{"formula": "ordered Sn₀.₁₂₅Ge₀.₁₂₅Si₀.₇₅", "sg": "P-42m, tetragonal", "case": "+2.4% biaxial strain in the (001) plane", "xc": "HSE06", "theoretical smallest direct gap [eV]": 0.716}